Calculated properties

Q: What does r2SCAN+rVV10 give for the reaction Mg-O + HF → Mg-F + H-O of one molecule with one Mg-O bond in amorphous MgSiO3 (at one 3.05 Å bond picked as typical, with the attacked Mg bonded to 5 O, and the leaving O to 2 Si at angles of 77° and 149° to the bond, with the molecule beside it, before it reacts) (remark: a learned potential made the glass; other bonds change too)?
A: The attacked-Mg Bader charge is 1.71 e, the Bader charge of the leaving oxygen is -1.63 e, the Bader effective charge of the F atom originating from the molecule is -0.81 e and the AIM charge on the hydrogen atom being transferred is 0.72 e.

Task: estimate the r2SCAN+rVV10 result for the reaction Mg-O + H2O → Mg-OH + H-O of one molecule with one Mg-O bond in amorphous CaMgSi2O6 (at one 2.1 Å bond picked for a low transition state, with the attacked Mg bonded to 4 O, and the leaving O to 1 Si, 1 Mg and 2 Ca at angles of 92°, 97° and 110° to the bond, in the product) (remark: a learned potential made the glass; other bonds change too; the molecule falls apart with next to no barrier).
Answer: attacked-Mg Bader charge 1.70 e, Bader charge of the leaving oxygen -1.53 e, Bader effective charge of the O atom originating from the molecule -1.43 e and AIM charge on the hydrogen atom being transferred 0.66 e

Q: What does r2SCAN+rVV10 give for the reaction Mg-O + H2O → Mg-OH + H-O of one molecule with one Mg-O bond in amorphous phase of MgAl2O4 (at one 2.14 Å bond picked for a low product, with the attacked Mg bonded to 5 O, and the leaving O to 2 Al and 2 Mg at angles of 106°, 116° and 130° to the bond, before the molecule comes) (remark: a learned potential made the glass)?
A: The attacked-Mg Bader charge is 1.69 e and the Bader charge of the leaving oxygen is -1.68 e.